{"compound": "Ir₂CoAl₄", "space_group": "R-3m, #166", "system": "(0001) facet, 6.6 Å thin film", "method": "HISS+SOC", "DOS near EF (about ±0.2 eV) [states/eV per atom]": 0.361}
{"compound": "BaPdIn", "space_group": "P-62m", "system": "(10-10) surface, 20.1 Å film", "method": "r2SCAN", "DOS near EF (about ±0.2 eV) [states/eV per atom]": 0.514}
{"compound": "PtPd", "space_group": "P-6m2, #187", "system": "(11-20) facet, 4.1 Å thin film", "method": "HLE17", "remark": "doubtful", "DOS near EF (about ±0.2 eV) [states/eV per atom]": 2.222}
{"compound": "Ti2VSi2Ge", "space_group": "Cmmm", "system": "(010) surface, 8.6 Å film", "method": "optB88-vdW", "DOS near EF (about ±0.2 eV) [states/eV per atom]": 0.705}
{"compound": "Sc₂PtPd", "space_group": "Fm-3m, #225", "method": "vdW-DF-cx", "DOS near EF (about ±0.2 eV) [states/eV per atom]": 0.676, "avg. Fermi velocity vF [10⁵ m/s]": 5.625}
{"compound": "ZrNiZn3", "space_group": "P21/m", "method": "PBEsol", "DOS near EF (about ±0.2 eV) [states/eV per atom]": 0.563, "G_VRH [GPa]": 45.37, "modulus of elasticity (Hill average) [GPa]": 121.5, "Hill-averaged Poisson ratio": 0.339, "isotropic aggregate VP [km s⁻¹]": 4.859, "aggregate shear-wave velocity VS [km s⁻¹]": 2.398}
{"compound": "Mg₆Pt₂Ag", "space_group": "P-3m1, #164", "system": "(10-10) facet, 4.0 Å thin film", "method": "r²SCAN+SOC", "remark": "doubtful", "DOS near EF (about ±0.2 eV) [states/eV per atom]": 0.384}
{"compound": "Ru₄Ir", "space_group": "R-3m, #166", "method": "BEEF-vdW", "DOS near EF (about ±0.2 eV) [states/eV per atom]": 1.030}